Simulation summary

Compound & Case & Functional & Average number of molecule–surface bonds [per molecule] & Mean molecule–substrate sulfur–tungsten bond distance [Å] \\
\hline
bare (110)-oriented tungsten surface & ordered monolayer of the thiol C7H8S (R-SH → RS* + ½ H2, R = benzyl), areal density 4.72 nm⁻², 2-molecule supercell & rev-vdW-DF2 & 2.5 & 2.48 \\